An In-site vacancy complexed with Zn on the In site in c-In<sub>2</sub>O<sub>3</sub> (on the In site with 6 O neighbours at a mean 2.18 Å and the In site with 6 O neighbours at a mean 2.19 Å, net spin 4 μB at charge +2 and 3 μB at charge +1) was studied in DD-r2SCAN (remark: the same atoms are lower as another defect; the spin is unsure; such barriers missed their lab check, and real ones can be far lower), where its Marcus capture barrier (electron capture at charge +2) equals 0.46 eV.
Within r²SCAN, a Ti-site vacancy in tetragonal TiSrO<sub>3</sub> (space group I4/mcm) (net spin 1 μB at charge -3 and 0 μB at charge -4) (remark: one charge is never the lowest (negative U); one charge would lose its carrier to a band; depends on the cell's size; may include a distortion of the host itself; from an extrapolated curve; such barriers missed their lab check, and real ones can be far lower) is found to have a Marcus capture barrier (electron capture at charge -3) of 0.18 eV, a classical capture barrier from the configuration-coordinate curves (hole capture at charge -4) of 0.34 eV and a Marcus capture barrier (hole capture at charge -4) of 0.36 eV.
Within HSE06, Ta on the Hf site in ZrHfO<sub>4</sub> (space group Pc) (net spin 0 μB at charge -3 and 1 μB at charge -4) (remark: from an extrapolated curve; such barriers missed their lab check, and real ones can be far lower) is found to have a Marcus capture barrier (electron capture at charge -3) of 0.17 eV.
Within HSE06, Cu on the Zr site in monoclinic ZrO<sub>2</sub> (space group P2<sub>1</sub>/c) (net spin 1 μB at charge -2 and 0 μB at charge -3) (remark: the host also self-traps holes; such barriers missed their lab check, and real ones can be far lower) is found to have a Marcus capture barrier (hole capture at charge -3) of 2.10 eV.